Computed values

With transition-state theory on rev-vdW-DF2//r2SCAN+rVV10, we obtain for the reaction O-H* + MoO2Cl2 → O-MoO2Cl* + HCl at a full inhibitor layer of bis(dimethylamino)dimethylsilane (bound by SiMe2(NMe2)2 + H* → SiC4H12N* + C2H7N; 2.1 per nm²) on a-SiO2 with a surface OH coverage of 4.1 per nm² (1.45 nm² supercell, gas pressure 10 Pa) (remark: not checked against measurements; one patch of a glass that a learned potential made; the slab has a lower form; with estimated vibrations) a log10 of the net rate per site in s⁻¹ at 250 °C, ignoring competing reactions of -2.3, a log10 of the net rate per site in s⁻¹ at 400 °C, ignoring competing reactions of -1.9 and a log10 of the net rate per site in s⁻¹ at 550 °C, ignoring competing reactions of -1.6. Calculations on the reaction MoO2Cl2 → MoO2Cl* + Cl* on clean (110) surface of tungsten (1.13 nm² supercell, gas pressure 10 Pa) with transition-state theory on optB88-vdW//r2SCAN+rVV10 (remark: r2SCAN+rVV10 missed its lab check on sticking probabilities; an upper limit; no saddle was found) yield a log10 γ (γ = reaction probability per collision) at 250 °C of 0.0.